Crystal	System	Functional	Remark	Result
Ni-doped, O-deficient tetragonal ZrO2 (P42/nmc) with Ni on 6.25% of cation sites and compensating vacancies on 3.12% of O sites	stress-free, one quasi-random Zr30Ni2O62 cell	HSE06 on r2SCAN+rVV10 geometries	not checked against measurements	theoretical band gap (counting any defect levels) 4.89 eV
gaseous TeH(NMe2)⁻	doublet, in loosely held pieces, anion of: (dimethylamido)hydridotellurium	ωB97X-D3(BJ)	-	shortest Te–H distance 1.660 Å; distance between the tellurium and nitrogen atoms 4.589 Å